Computed values

| compound | system | theory | remark | result |
|---|---|---|---|---|
| Ru(C2H4)Cl(CO)3* on Ru(0001) | - | rev-vdW-DF2 | this method missed its lab check; a ligand is bound by another atom than usual; some starts fell apart, so it may be short-lived | formation energy relative to Ru(s), CH4(g), H2O(g), HCl(g) and H2(g) 3.48 eV |
| flake-C13 adsorbed on Ir(111) | flake-C13: three fused rings of six bare carbon atoms, around one that they share | optB88-vdW//rev-vdW-DF2 | the same calculation in rev-vdW-DF2 missed its lab check | E_form using CH4 gas and H2 gas as references 21.36 eV |
| AlF2 adsorbed on Rh(211) | - | optB88-vdW//rev-vdW-DF2 | the same calculation in rev-vdW-DF2 missed its lab check | formation energy, ΔE_form, using solid Al, HF gas and H2 gas as references -4.75 eV |
| CH3C(C)O adsorbed on Ni(111) | - | RPBE//rev-vdW-DF2 | the same calculation in rev-vdW-DF2 missed its lab check | formation energy relative to CH4(g), H2O(g) and H2(g) 4.38 eV |
| missing Al atom in the fcc Al(210) surface | bigger slab supercell, 180 atomic sites, without reconstruction | RPBE | not checked against measurements; this ideal face wouldn't be stable in equilibrium | E^f with respect to bulk -0.02 eV |
| an interstitial H2 molecule in amorphous In-Ga-Zn oxide (In:Ga:Zn = 3:1:2) | mean over sites beside voids, Fermi level at the conduction band minimum, against H2 gas | HISS | a learned potential made the glass; not checked against measurements | formation energy of intact H2 in charge state 0 0.17 eV |
| Mo(CO)5 adsorbed on Mo(110) | - | RPBE//rev-vdW-DF2 | the same calculation in rev-vdW-DF2 missed its lab check | formation energy relative to Mo(s), CH4(g), H2O(g) and H2(g) 7.60 eV |
| CH2CHCH adsorbed on Si/Ti-terminated C54-TiSi2(131) (axes a < b < c) | - | RPBE//rev-vdW-DF2 | the same calculation in rev-vdW-DF2 missed its lab check | E_form using CH4 gas and H2 gas as references 3.13 eV |